| Crystal | Symmetry | Functional | Result |
|---|---|---|---|
| hexagonal Rh$_3$Ti$_3$Ge$_2$Si | P$\bar{6}$2m | DFT-r2SCAN | interband ε2 (0.5 eV) 47; interband ε2 (0.75 eV) 31; interband ε2 (1 eV) 29; interband ε2 (1.25 eV) 27; interband ε2 (1.5 eV) 27; interband ε2 (2 eV) 22 |
| orthorhombic NiZr$_3$S | Pnma | DFT-r2SCAN | interband ε2 (0.5 eV) 55; interband ε2 (0.75 eV) 55; interband ε2 (1 eV) 42; interband ε2 (1.25 eV) 28; interband ε2 (1.5 eV) 28; interband ε2 (2 eV) 20 |
| Hf2RhGa2 | P4/mbm | DFT-r2SCAN | interband ε2 (0.5 eV) 36; interband ε2 (0.75 eV) 30; interband ε2 (1 eV) 28; interband ε2 (1.25 eV) 23; interband ε2 (1.5 eV) 21; interband ε2 (2 eV) 17 |
| tetragonal Rh$_4$CaSb$_2$ | P4$_2$/mnm | DFT-r2SCAN | interband ε2 (0.5 eV) 42; interband ε2 (0.75 eV) 28; interband ε2 (1 eV) 35; interband ε2 (1.25 eV) 35; interband ε2 (1.5 eV) 30; interband ε2 (2 eV) 24 |
| orthorhombic Al$_3$Ga$_2$Ba$_3$ | Cmcm | DFT-r2SCAN | interband ε2 (3 eV) 13; interband ε2 (5 eV) 5.2 |
| La4Rh3Zn | Pmm2 | DFT-r2SCAN | interband ε2 (3 eV) 15; interband ε2 (5 eV) 7.1 |
| cubic BiNi$_4$Sc | F$\bar{4}$3m | DFT-r2SCAN | interband ε2 (0.5 eV) 29; interband ε2 (0.75 eV) 40; interband ε2 (1 eV) 73; interband ε2 (1.25 eV) 51; interband ε2 (1.5 eV) 41; interband ε2 (2 eV) 36 |
| monoclinic Sn$_2$BiLiSe$_4$ | P2/m | r2SCAN+rVV10 | interband ε2 (0.5 eV) 8.8; interband ε2 (0.75 eV) 12; interband ε2 (1 eV) 18; interband ε2 (1.25 eV) 22; interband ε2 (1.5 eV) 28; interband ε2 (2 eV) 29 |